DFT results

Crystal & System & Functional & Remark & F 1s XPS chemical shift referenced to the F-bonded F atom of gas-phase F2 [eV] \\
\hline
α-cristobalite SiO2(101) slab terminated by 2.4 Me3SiO and 2.4 OH groups per nm² of surface & F atom (bonded to C of the surface; accepting an H bond from O) of reacted F2 (split into F (on Si) and CH3F (with CH3 from the slab, with no bond to the surface)), adsorbed at a surface density of 0.61 × 10¹⁴ per cm² & PBEsol ΔSCF on r2SCAN+rVV10 geometries & not checked against measurements; one of several forms of this termination; other products may be lower & -5.12 \\